{"formula": "F/NH-terminated β-Si3N4(0001) (6.0 F/nm², 6.0 NH/nm²)", "case": "reaction Si* + F* + Hhfac(g) → Si(hfac)* + HF(g) at a top Si atom (originally bonded to 3 N and 1 F), simulation cell with a 1.50 nm² cross-section parallel to the surface", "xc": "r2SCAN+rVV10", "remark": "not checked against measurements", "reaction energy of the ligand's uptake [eV]": 0.62}